Calculated properties

- Cs3V2O2F7 (space group C2/c): PBE+U average volume per atom 19.9 Å³/atom
- VTiO4 (space group Cmmm): PET-OMat-S (machine-learned potential) (remark: without LO-TO splitting) highest phonon wavenumber at q = 0 (without LO–TO splitting) 764 cm^-1
- Sr2HfTiO6 (space group I4/m, no. 87): PBE ρ_calc 6.329 g/cm³, mean distance to the closest neighbouring atom 2.123 Å, lattice parameter a 5.670 Å, c-axis length 8.121 Å, average Ti-site bond length (6 nearest neighbors) 1.982 Å
- Na2TaNbO6 (space group R3): PBE formation enthalpy -2.57 eV per atom
- GaN, uniaxial strain ∥ [1-100]: +2%, transverse dimensions constant: GFN1-xTB (tight binding) E_strain 2.782 meV/atom, σ_uniaxial (tensile > 0) 3.367 GPa
- NbAs2 (space group C2/m), +0.5% uniaxial strain along [100]: PBEsol E_strain 0.377 meV/atom, σ_uniaxial (tensile > 0) 1.563 GPa
- NbMoS4, freestanding sheet, uniaxial ΔL/L_0 = +3% along the in-plane direction orthogonal to a shortest lattice vector: PBEsol D(E) averaged from about 0.2 eV below to about 0.2 eV above E_F 0.471 states/eV per atom, E_strain 9.025 meV/atom, uniaxial membrane stress (negative in compression) 3.281 N/m
- TaNbCN (space group Pm), +2% biaxial strain in the (001) plane, other dimensions held: PBEsol mean distance to the closest neighbouring atom 2.252 Å, shortest Nb–X distance (X in the first shell) 2.257 Å, maximum distance from Nb to its first-shell neighbors 2.300 Å